DFT results

compound, symmetry, functional, result
monoclinic TeO2 (tellurium dioxide), No. 15, r²SCAN+rVV10, a 7.236 Å; unit cell dimension b 4.925 Å; c-axis lattice parameter 5.256 Å
monoclinic Ga4Al2AsSb5, No. 5, DFT-HSE06, a 13.57 Å; unit cell dimension b 6.064 Å; c-axis lattice parameter 8.595 Å; theoretical density 5.032 g/cm^3; mean NN distance 2.580 Å; lattice angle β of the conventional cell 108.5 degrees